Simulation summary

With r²SCAN+rVV10, we obtain for In2Al2As3P (Amm2) (remark: doubtful: it includes the strain energy of another functional's geometry) a total-energy difference E − E(ordered Fmm2) of 2.703 meV atom⁻¹.
With PBEsol, we obtain for InGaAl2As2Sb2 (C2) (remark: doubtful: it includes the strain energy of another functional's geometry) a total-energy difference E − E(ordered Fmm2) of -1.105 meV atom⁻¹.
Calculations on Na3PS2Se2 (Cc) (Cc order) with HSEsol (remark: doubtful: it includes the strain energy of another functional's geometry) yield a total-energy difference E − E(ordered Fmm2) of 3.275 meV atom⁻¹.